{"compound": "MgAlInTiN4", "space_group": "P3m1", "method": "rSCAN", "remark": "doubtful: it includes the strain energy of another functional's geometry", "energy of mixing from MgIn2TiN4 and MgAl2TiN4 in the P-6m2 structure [meV/atom]": 26.49}